According to DFT-r2SCAN, a fluorine–hydrogen defect pair (Fᵢ–Hᵢ) in CaF₂ (calcium fluoride) (space group Fm3̄m) (charge 0, C3v symmetry) has a distance H···F (to the nearest acceptor that the defect's H faces) of 1.329 Å, a bond length F-H (at the defect) of 0.994 Å and a net spin moment of 0 μB.